{"compound": "diamond cubic silicon", "system": "Al-Au pair (Al_Si–Au_Si), charge -1, spin 1/2, about Cs symmetry, nucleus: Si with 4 Si at 2.32 to 2.36 Å, 4.7 Å from the atom with the most spin, mean of 2 alike", "method": "r²SCAN on HSE06 geometries", "net spin on the atom (in its Voronoi cell) [electrons]": 0.018}
{"compound": "4H-SiC", "space_group": "P63mc", "system": "N on C's site next to interstitial O, 4H polytype, charge 0, spin 1/2, on the quasi-cubic site of C, about Cs symmetry, nucleus: C with 4 Si at 1.85 to 1.88 Å, 1.85 Å from the atom with the most spin, mean of 2 alike", "method": "r²SCAN on HSE06 geometries", "remark": "this charge is never the stable one", "net spin on the atom (in its Voronoi cell) [electrons]": 0.039}
{"compound": "β-silicon nitride", "system": "C-P pair (C_N–P_Si), charge +1, spin 1/2, on the N site with 3 Si at a mean 1.73 Å, about Cs symmetry, nucleus: Si with 4 N at 1.72 to 1.78 Å, 4.28 Å from the atom with the most spin, mean of 2 alike", "method": "HSE06 hybrid DFT", "net spin on the atom (in its Voronoi cell) [electrons]": 0.002, "net p spin on the atom (in its PAW sphere) [electrons]": 0.001}
{"compound": "baddeleyite-type hafnium oxide", "system": "substitutional Mo impurity at the Hf site, charge 0, spin 1, about C1 symmetry, nucleus: Mo with 7 O at 2.01 to 2.19 Å, part of the defect and with the most spin", "method": "DD-PBE0 on HSE06 geometries", "net spin on the atom (in its Voronoi cell) [electrons]": 1.626}